1. α-cristobalite SiO2(101) with 4.9 single silanols per nm², etch step (*O)TiF3 + H2O(g) → *OH + TiF3(OH)(g) (H2O breaking the last Ti-O back bond; once the site has reacted with 2 HF; Ti in place of the reacting Si atom; the site also has a dative bond to *OH), 1.63 nm² cell: rev-vdW-DF2//r²SCAN+rVV10 (remark: r2SCAN+rVV10 missed its lab check on barriers; a higher saddle may lie on the way; the saddle covers only a later part of the step) activation barrier relative to the adsorbed reactants 0.86 eV, ETS (relative to separated reactants) 0.32 eV, maximum energy increase from any state to any later state along the reaction path, counting desorption 1.16 eV